Compound  Space group  System  Method  Remark  Result
silicon-I  -  substitutional Re atom, charge 0, spin 1/2, about D2d symmetry, nucleus: Si with 3 Si at 2.36 to 2.37 Å and 1 Re at 2.37 Å, 2.37 Å from the atom with the most spin, mean of 4 alike  HSE  a mean over unlike nuclei or directions  net spin on the atom (in its Voronoi cell) -0.001 electrons; net s spin on the atom (in its PAW sphere) -0.004 electrons; net p spin on the atom (in its PAW sphere) -0.015 electrons; net d spin on the atom (in its PAW sphere) 0.006 electrons
3C-SiC  F-43m  O on C's site next to a vacancy of Si, 3C polytype, charge +1, spin 3/2, about C3v symmetry, nucleus: Si with 4 C at 1.88 to 1.89 Å, 4.61 Å from the atom with the most spin, mean of 6 alike  DD-PBE0 on HSE06 geometries  a state with opposed spins is lower; not HSE06's ground state  net spin on the atom (in its Voronoi cell) 0.007 electrons
monoclinic hafnia  P2_1/c, No. 14  O-site vacancy, charge -1, spin 1/2, on the O site with 4 Hf at a mean 2.20 Å, about C1 symmetry, nucleus: Hf with 6 O at 2.02 to 2.29 Å, 3.27 Å from the atom with the most spin  r2SCAN on HSE06 geometries  -  net spin on the atom (in its Voronoi cell) 0.098 electrons